Computed values

The (11-20) surface of NiSiP2 (space group P3m1) (8.6 Å film) was studied in DFT (PBEsol), where its work function equals 5.06 eV.

A (010) slab of Cd₂HgO₃ (cadmium mercury oxide) (space group Imm2) (5.4 Å thick) was studied in HISS+SOC, where its ionization potential equals 6.57 eV.

Within DFT (PBEsol), a (111) slab of Cs₂PoI₆ (space group Fm3̄m) (20.3 Å thick) is found to have a computed smallest direct gap of 1.447 eV.

Within PBEsol+DMFT, CuCN2 (space group Cmcm) is found to have a largest lasting moment of a d shell in the paramagnet of 0.055 μB, a largest instantaneous moment of a d shell of 0.580 μB and a mass enhancement of the quasiparticles of 1.078.

SnGe₃Te₄ (space group Amm2) was studied in HISS, where its density of states within about 0.4 eV of the Fermi level equals 0.159 states/eV per atom.

Within DFT (LDA), the (010) surface of NaHgSe (space group C2/m) (5.4 Å film) is found to have an electron affinity of 3.25 eV.

Within HISS, a (112̄0) slab of TiNbMo₂N₄ (titanium niobium molybdenum nitride) (space group P6̄m2) (5.7 Å thick) (remark: doubtful: it includes the strain energy of another functional's geometry) is found to have a surface energy of 2.61 J/m2.

Ta₆Ru₇ intermetallic (space group R3̄m) was studied in DFT (r2SCAN), where its volume equals 15.8 Å³/atom.

Within HISS, the (100) surface of MgScZr (space group P4/nmm) (8.0 Å film) is found to have a work function of 3.23 eV.

Iron replacing copper (Fe_Cu) in ZrNiCuAl intermetallic (space group F4̄3m) (1 out of 8) was studied in DFT (PBEsol) (remark: doubtful), where its net spin moment of the cell equals 1.02 μB and its largest spin moment on one atom equals 0.744 μB.

Within HISS, a (100) slab of GaB₂P₃ (space group Imm2) (6.7 Å thick) is found to have an electron affinity of 4.56 eV.

HfTiMo2W2O18 (space group I4mm) was studied in DFT (r2SCAN) (remark: doubtful: the cell and its end members may not have kept one structure), where its energy of mixing from TiMoWO9 and HfMoWO9 in the P4mm structure equals -13.02 meV/atom.